Computed values

We ran DFT-r2SCAN on B32 CdLi and found that its ρ is 5.34 g cm⁻³, its energy above the convex hull of competing phases is -16 meV/atom, its cohesive energy is 1.59 eV/atom and its DOS at E_F is 0.31 per eV per atom.

We ran r²SCAN+U on Ac2AlTiO6 (R-3) and found that its ρ is 8.44 g cm⁻³.